Relaxed structures from a DFT study of a free-standing 0.71 nm thick (111) film of Au (Fm-3m); 3 atomic layers, with 6.8 F atoms/nm² adsorbed in an ordered layer on the top face

They can include metastable forms, forms that only their symmetry keeps from distorting, and reference structures, such as a clean host or a free molecule. Many lattices were held, and may come from another functional.

A film (6 Au and 1 F atoms), relaxed in PBEsol:
7
Lattice="4.3776 2.5274 0 -1.4592 2.5274 0 0 0 19.8" pbc="T T F"
Au 0.004 1.696 7.523
Au 2.926 1.705 7.575
Au -0.003 3.365 9.858
Au 2.937 3.387 9.894
Au 1.459 2.507 12.165
Au 2.928 5.029 12.177
F -0.003 0.051 14.165

A film (6 Au and 1 F atoms), relaxed in PBEsol:
7
Lattice="4.3776 2.5274 0 -1.4592 2.5274 0 0 0 19.8" pbc="T T F"
Au -0.022 1.685 7.518
Au 2.883 1.713 7.497
Au 0.024 3.348 9.828
Au 2.926 3.389 9.835
Au -1.321 2.373 12.144
Au 1.672 2.494 12.097
F 0.802 1.265 13.701

A film (6 Au and 1 F atoms), relaxed in r2SCAN:
7
Lattice="4.3776 2.5274 0 -1.4592 2.5274 0 0 0 19.8" pbc="T T F"
Au -0.124 1.496 7.499
Au 1.325 4.043 7.517
Au -0.106 3.204 9.917
Au 2.784 3.24 9.893
Au 4.333 2.596 12.216
Au 1.265 2.605 12.275
F 2.838 2.452 13.832
